crystal & symmetry & theory & remark & mixing energy relative to Sn$_{3}$ZnO$_{4}$ and Ge$_{3}$ZnO$_{4}$ in the Pm structure [meV/atom] \\
\hline
monoclinic Sn$_{2}$GeZnO$_{4}$ & Pm & MACE-MPA-0 (machine-learned potential) & doubtful: it includes the strain energy of another functional's geometry & 5.579 \\